r2SCAN with HSE06 band edges predicts that interstitial Ti in TiSn9O20 (C2/m) (in the growth that favours it most) (remark: further charges may be stable) has a defect formation energy with E_F halfway between the VBM and CBM of -0.77 eV.

DFT-r2SCAN gives RuMn4Ti5 (P4/mmm) a Curie point of 823 K, a MFA critical temperature T_c of 1070 K, a Θ_CW of 1070 K and an energy span of the magnon dispersion of 475 meV.

DFT-HSE06 gives As_i in chalcopyrite ZnGeAs2 a (+/0) CTL above the VBM of 0.56 eV, a (+/0) CTL below the CBM of 0.48 eV, a (0/-) CTL above the VBM of 0.73 eV and a (0/-) CTL below the CBM of 0.30 eV.

r2SCAN + SOC predicts that Sc5Co2Te (I4/mcm) has a m_L(Co) with spins along the a direction of 0.037 Bohr magnetons.

DFT-r2SCAN predicts that AlY5 (P4/mmm) has a universal anisotropy of 1.3.

DFT-r2SCAN predicts that Pd4Zn3In2 (C2/m) has an elastic modulus c46 of 3.7 GPa.

DFT-r2SCAN predicts that TaN on AlP(001) has an interface energy per unit area of 0.17 J/m^2.

HSE06 + SOC predicts that p-type transport in BiTeSe3 (P21/m) has a Seebeck coefficient at 300 K and a carrier concentration of 1e+18 cm⁻³ of 1 μV/K, a Seebeck coefficient at 300 K and a carrier concentration of 1e+19 cm⁻³ of 1 μV/K, a Seebeck coefficient at 300 K and a carrier concentration of 1e+20 cm⁻³ of 1 μV/K and a Seebeck coefficient at 300 K and a carrier concentration of 1e+21 cm⁻³ of 5 μV/K.

r2SCAN + SOC gives PdCoCaSi2 (I-4m2) a Co orbital moment for magnetization along [110] of 0.055 Bohr magnetons.

r2SCAN with HSE06 band edges gives Li_Mg in corundum-type Ta2Mg4O9 (site 4d at 1/3 2/3 0.31, in the growth that favours it most) a defect formation energy ΔH_D,q (q = +2, E_F = E_V) of 1.44 eV.

HSE06 + SOC predicts that p-type transport in hexagonal elpasolite GaNaCs2F6 (remark: The holes are so heavy that they may hop rather than move in bands, which the calculation assumes) has a Seebeck coefficient at 900 K and a carrier concentration of 1e+18 cm⁻³ of 938 μV/K, a Seebeck coefficient at 900 K and a carrier concentration of 1e+19 cm⁻³ of 739 μV/K, a Seebeck coefficient at 900 K and a carrier concentration of 1e+20 cm⁻³ of 541 μV/K and a Seebeck coefficient at 900 K and a carrier concentration of 1e+21 cm⁻³ of 344 μV/K.

r2SCAN + SOC predicts that RbGeVTe3 (P21/m) has an orbital moment of V with magnetisation in the [−0.04 0 1] direction of -0.004 Bohr magnetons.

DFT-HSE06 predicts that As on C's site next to As on C's site in C (Fd-3m) has a binding energy E_b (> 0 is attractive) for E_F at the VBM of -3.20 eV and a binding energy E_b (> 0 is attractive) for E_F at midgap of -3.20 eV.

DFT-r2SCAN gives Zr(C2O4)(OH)2 (C2/c) (at 300 K) a lattice thermal conductivity along the a axis within a single 100 nm grain of 6.9 W m⁻¹ K⁻¹, a κ_L along b in a single 100 nm grain of 2.0 W m⁻¹ K⁻¹ and a lattice thermal conductivity along the c axis within a single 100 nm grain of 4.6 W m⁻¹ K⁻¹.

DFT-r2SCAN gives Ir3Hf2Mg2 (R-3m) a size of the Hf NMR quadrupolar coupling C_Q of 1726 MHz and a highest-frequency Hf NQR line of 370 MHz.

DFT-r2SCAN predicts that recoil-free γ-ray resonance absorption by gold-197 in AlAu6Sr2 (Fm-3m) has an Au Mössbauer ΔE_Q of -1.51 mm/s, a main component V_zz of the EFG tensor at Au of -14.2 ×10²¹ V/m² and an Au-site field-gradient asymmetry parameter of 0.00.

r2SCAN + SOC gives holes in BaCa2S3 (P-3m1) a largest ratio of power factor to scattering time at 300 K of 9.6 ×10¹⁰ W/(m K² s), a largest ratio of power factor to scattering time at 600 K of 27 ×10¹⁰ W/(m K² s) and a largest ratio of power factor to scattering time at 900 K of 45 ×10¹⁰ W/(m K² s).

r2SCAN + SOC predicts that CrTl4Se4 (C2/m) has an orbital moment of Cr with magnetisation in the [0.11 0 1] direction of -0.011 Bohr magnetons and an orbital moment μ_L of Cr for b-axis magnetisation of -0.022 Bohr magnetons.

DFT-r2SCAN predicts that TaCaSbO6 (P-31c) has an α_e of 3.16 and a polaron binding energy E_pol (electron) of 217 meV.

DFT-r2SCAN gives SnZnAu2Ba (I-4m2) a main component V_zz of the EFG tensor at Au of 20.0 ×10²¹ V/m² and an Au-site field-gradient asymmetry parameter of 0.14.

DFT-r2SCAN predicts that Zn2CeLaAs2O2 (P4mm) has a density of states at the Fermi level of 0.039 per eV per atom.

DFT-r2SCAN gives TeO2 (Ima2) a one-dimensional rms displacement of Te atoms at 298 K of 0.103 Å and a one-dimensional rms displacement of O atoms at 298 K of 0.149 Å.

r2SCAN with HSE06 band edges gives Al_Ge in Y4GeO8 (Pnma) (in the growth that favours it most) (remark: further charges may be stable) a defect formation energy with E_F halfway between the VBM and CBM of -0.05 eV.

HSE06 + SOC gives p-type transport in Ti4AlN3 (P63/mmc) a largest ratio of power factor to scattering time at 300 K of 0.47 ×10¹⁰ W/(m K² s).

DFT-r2SCAN predicts that MnPtAu2 (P4/mmm) has a main component V_zz of the EFG tensor at Au of 12.5 ×10²¹ V/m², an Au-site field-gradient asymmetry parameter of 0.55, a size of the Au NMR quadrupolar coupling C_Q of 165 MHz and a highest-frequency Au NQR line of 86.7 MHz.

DFT-r2SCAN gives the 197Au Mössbauer spectrum of Sc3Au2In (P-3m1) an Au Mössbauer ΔE_Q of 0.17 mm/s, a main component V_zz of the EFG tensor at Au of 1.63 ×10²¹ V/m² and an Au-site field-gradient asymmetry parameter of 0.00.

DFT-r2SCAN gives CePt2In (P63/mmc) a main component V_zz of the EFG tensor at Pt of -3.48 ×10²¹ V/m² and a Pt-site field-gradient asymmetry parameter of 0.02.

r2SCAN+rVV10 shifted to the HSE06 gap predicts that Y6RuBr10 (P-1) has an optical absorption edge at 10 μm⁻¹ (direct transitions only) of 2.16 eV.

r2SCAN + SOC gives Ru3CrV2 (Cmmm) a MCA constant of 0.14 MJ/m³, a magnetocrystalline anisotropy (MCA) of 0.072 meV per magnetic atom, an anisotropy field B_a of 0.67 T, a magnetic hardness parameter √(K/(μ₀M_s²)) of 0.79 and a theoretical (BH)_max of 58 kJ/m³.

r2SCAN+rVV10 and r2SCAN gives PtK2Cl4 (P4/mmm) a polaron effective mass m*_p (electron) of 2.7 m₀.

DFT-r2SCAN predicts that ordered Hg0.5Cd0.5CO3 (C2/c) has a main component V_zz of the EFG tensor at Hg of 11.8 ×10²¹ V/m², a Hg-site field-gradient asymmetry parameter of 0.66, a size of the Hg NMR quadrupolar coupling C_Q of 110 MHz and a highest-frequency Hg NQR line of 59.1 MHz.

DFT-r2SCAN predicts that Ga3IrSc3Si2 (P-62m) has a size of the Ir NMR quadrupolar coupling C_Q of 115 MHz and a highest-frequency Ir NQR line of 57.4 MHz.